Task: estimate the RS-DDH result for Ge(S) (site 1 of 3) in wurtz-stannite AgCd2GaS4 (1 in every 16 substituted).
Answer: theoretical ε(lowest unoccupied) − ε(highest occupied) 1.270 eV

Q: What does DFT-HSE06 give for Cr(Cu) in a sheet of CuGeO3 (1 in every 6 substituted)?
A: The theoretical ε(lowest unoccupied) − ε(highest occupied) is 0.421 eV and the net spin magnetic moment per cell is 9 μ_B.

Q: What does WC give for Pb(Bi) in YNiBi in I-4m2 (1-in-8 doping, with +2% equibiaxial strain parallel to (001))?
A: The theoretical ε(lowest unoccupied) − ε(highest occupied) is 0.000 eV.

Task: estimate the B3PW91 result for Sb(Si) in wurtz-stannite Ag2CdSiS4 (1 in every 4 substituted).
Answer: theoretical ε(lowest unoccupied) − ε(highest occupied) 1.068 eV, net spin magnetic moment per cell 0.998 μ_B and largest on-site spin moment 0.188 μ_B

Task: estimate the DFT (LDA) result for Hg(Cd) in CdZn3Se2Te2 in P3m1 (1 in every 4 substituted).
Answer: theoretical ε(lowest unoccupied) − ε(highest occupied) 0.000 eV

Q: What does r2SCAN+D3(BJ) give for Cl substituting for F in K2PdF4 in P4/mmm (1 in 16)?
A: The theoretical ε(lowest unoccupied) − ε(highest occupied) is 1.678 eV.

Task: estimate the SCAN result for Y substituting for Cr in C40 CrSi2 in P6222 (16.7% Y).
Answer: theoretical ε(lowest unoccupied) − ε(highest occupied) 0.000 eV

Q: What does AM05+U give for rock-salt SnSe in Fm-3m (remark: doubtful: the k-points may have missed a band edge, or a crossing of bands)?
A: The theoretical ε(lowest unoccupied) − ε(highest occupied) is 0.048 eV.

Q: What does DFT-r2SCAN give for neutral V(Ta) (next to 2 As and 4 P) in Ta3Nb3AsP5 in P1 (supercell of 48 atoms)?
A: The theoretical ε(lowest unoccupied) − ε(highest occupied) is 0.000 eV.

Q: What does HSE06+D3(BJ) give for HfZrSe3Te in Pm?
A: The theoretical ε(lowest unoccupied) − ε(highest occupied) is 0.096 eV.

Task: estimate the DFT-HSE06 result for Mo(Zr) in monoclinic ZrO2 in P2_1/c (1 in every 8 substituted).
Answer: theoretical ε(lowest unoccupied) − ε(highest occupied) 3.044 eV, net spin magnetic moment per cell 2 μ_B and largest on-site spin moment 1.280 μ_B

Task: estimate the DFT-PBEsol result for Ga(Hg) in CdHgZn2Te4 in Cm (1 in every 4 substituted).
Answer: theoretical ε(lowest unoccupied) − ε(highest occupied) 0.000 eV

Q: What does HSE12s give for In7PAs4Sb2 in R3m?
A: The theoretical ε(lowest unoccupied) − ε(highest occupied) is 0.000 eV.

Q: What does DFT-HSE06 give for Ga(C) in MnHgC4N4Se4 in I-4 (1 in every 8 substituted)?
A: The theoretical ε(lowest unoccupied) − ε(highest occupied) is 1.589 eV, the net spin magnetic moment per cell is 7 μ_B and the largest on-site spin moment is 4.440 μ_B.

Q: What does DFT-r2SCAN give for Te(P) in Ga3N2P in Imm2 (1 in every 5 substituted)?
A: The theoretical ε(lowest unoccupied) − ε(highest occupied) is 0.000 eV.

Q: What does GFN1-xTB (tight binding) give for Ge7Si in P2_1/m?
A: The theoretical ε(lowest unoccupied) − ε(highest occupied) is 0.000 eV.

Task: estimate the DD-r2SCANH result for Ca substituting for Li in ferroelectric LiTaO3 in R3c (1 in 8).
Answer: theoretical ε(lowest unoccupied) − ε(highest occupied) 0.000 eV

Q: What does SCAN+rVV10 give for Sb substituting for Ti in TiS2 in I41/amd (1 in 8)?
A: The theoretical ε(lowest unoccupied) − ε(highest occupied) is 0.000 eV.

Q: What does DFT-r2SCAN give for I(Te) in SbGaS2Te in Cc (1 in every 6 substituted)?
A: The theoretical ε(lowest unoccupied) − ε(highest occupied) is 0.625 eV.

Task: estimate the DFT-PBEsol result for P(O) (site 4 of 5) in Bi2Se3O10 in C2/c (1 in every 20 substituted).
Answer: theoretical ε(lowest unoccupied) − ε(highest occupied) 0.862 eV

Task: estimate the r2SCAN+D3(BJ)-ATM result for BaAgBi in P4/nmm.
Answer: theoretical ε(lowest unoccupied) − ε(highest occupied) 0.000 eV

Task: estimate the vdW-DF2 result for wurtzite-stannite Cu2HgSiSe4.
Answer: theoretical ε(lowest unoccupied) − ε(highest occupied) 0.024 eV

Q: What does DFT-r2SCAN give for Cd(In) in In2GaAs3 in I-4m2 (Cd doping level: 10%)?
A: The theoretical ε(lowest unoccupied) − ε(highest occupied) is 0.000 eV.

Q: What does DFT-HSE06 give for Lu substituting for Hf (15-fold site) in Hf2TiPd4As4 in P1 (1 in 6)?
A: The theoretical ε(lowest unoccupied) − ε(highest occupied) is 0.000 eV.